DFT results

Calculations on GaAl4P5 (I-4) (-0.5% biaxial strain in the (110) plane) with DD-PBE0 yield a calculated lowest direct bandgap of 2.762 eV.

Calculations on KNaS (Pnma) (on the lattice of KCuS) with r2SCAN meta-GGA yield a minimum optical phonon frequency ω_min at the Γ point (imaginary modes negative) of -130.6 1/cm.

Calculations on the Ag-Ga compound Ag3Ga (No. 221) with HSE06 hybrid DFT yield a cell volume per atom of 17 Å^3/atom.

With DFT (PBEsol), we obtain for the indium gallium aluminum antimonide InGa3Al2Sb6 (No. 8) (remark: without LO-TO splitting) a highest Γ-point phonon frequency of 313 1/cm.

Calculations on the Ag-Sn compound Ag3Sn (No. 221) with r2SCAN meta-GGA yield a DOS near EF (about ±0.4 eV) of 0.316 states/eV per atom and a highest zone-center phonon frequency of the computed cell of 148.1 1/cm.

With CHGNet 0.3.0 (machine-learned potential), we obtain for the strontium bismuth oxide Sr2Bi2O7 (No. 74) a minimum optical phonon frequency ω_min at the Γ point (imaginary modes negative) of -89.88 1/cm.

With DFT-LDA, we obtain for Sn3SSe2Te3 (No. 156) (in the unit cell of Pt3SSe2Te3) (remark: doubtful) a DOS near EF (about ±0.2 eV) of 0.433 states/eV per atom.

With PET-MAD-S 1.6 (machine-learned potential), we obtain for Ba2Ga (I4/mmm) an elastic constant C44 of 6.58 GPa, a Poisson's ratio (Hill) of 0.207, an aggregate compressional wave velocity VP of 2.340 km/s, a transverse elastic wave velocity in the polycrystal of 1.423 km/s and a Debye temperature from elastic constants of 133.3 K.

With r2SCAN meta-GGA, we obtain for the Ir-Rh compound IrRh2 (No. 164) a lattice constant a of 2.696 Å, a c lattice constant of 6.612 Å, a density of 15.87 g/cm3 and a mean distance to the closest neighbouring atom of 2.694 Å.

With MS-PBEl, we obtain for the Ti-Nb-Ir compound Ti2NbIr (No. 131) (remark: doubtful: it includes the strain energy of another functional's geometry) a formation energy per atom of -0.6 eV atom⁻¹.

Calculations on the potassium lanthanum niobium oxide KLa2NbO6 (No. 12) (biaxial ε∥ = +3%, (010) plane) with GW (G0W0@HSE06) yield a calculated band gap of 5.7 eV.

Calculations on the cesium gold phosphide Cs3Au3P2 (No. 166) with r²SCAN+D3(BJ) yield a calculated lowest direct bandgap of 1.502 eV.

Calculations on the sodium zinc aluminum telluride NaZn2AlTe4 (No. 121) with DFT (PBEsol) (remark: doubtful) yield a mean electronic dielectric constant ε∞ of 7.568 and a long-wavelength index of refraction (isotropic average) of 2.751.

With r2SCAN meta-GGA, we obtain for SnGe4SSe4 (R3m) a reciprocal of the direction-averaged inverse hole effective mass of 0.320 m0.

Calculations on Na2GeBrCl3 (No. 38) with HISS yield a reciprocal of the direction-averaged inverse hole effective mass of 1.660 m0 and a highest zone-center phonon frequency of the computed cell of 215.1 1/cm.

With HSE06 hybrid DFT, we obtain for HgSiF6 (No. 148) an elastic constant C33 of 51.99 GPa, an elastic constant C44 of 22.12 GPa, a Poisson's ratio (Hill) of 0.214, an aggregate compressional wave velocity VP of 2.698 km/s, a transverse elastic wave velocity in the polycrystal of 1.627 km/s and a Debye temperature from elastic constants of 224.8 K.

With DFT-LDA, we obtain for ScPb (Cmcm) a DOS near EF (about ±0.2 eV) of 0.627 states/eV per atom and an avg. Fermi velocity vF of 4.126 10⁵ m/s.

With PET-OMAD-S+D3(BJ) (machine-learned potential), we obtain for VOCl2Br (No. 12) a cell volume per atom of 20 Å^3/atom.

With DFT (PBEsol), we obtain for BaCaSe2 (R-3m) a mean electronic dielectric constant ε∞ of 5.791, a long-wavelength index of refraction (isotropic average) of 2.406 and an optical anisotropy Δn (ne − no) of 0.024.

With HSE06 hybrid DFT, we obtain for ordered Ge2.5Si0.5N4 (No. 216) a calculated lowest direct bandgap of 3.294 eV.

With r2SCAN meta-GGA, we obtain for Mg5PdSn (P4/mmm) a cell volume per atom of 21 Å^3/atom.

With PET-MAD-S 1.6 (machine-learned potential), we obtain for Sc4AsSbBi2 (P2/m) a cell volume per atom of 25 Å^3/atom.

Calculations on the Ti-W-Ru-Al compound TiWRu4Al2 (No. 123) with DFT (PBEsol) yield a DOS near EF (about ±0.2 eV) of 0.098 states/eV per atom, a G_Hill of 136.7 GPa, a Hill Young's modulus EH of 348.3 GPa, an elastic constant C11 of 438.1 GPa, an elastic constant C12 of 175.3 GPa and an elastic constant C13 of 160.3 GPa.

With HSE06 hybrid DFT, we obtain for the tantalum tungsten boride TaWB2 (No. 5) a calculated band gap of 0.0 eV.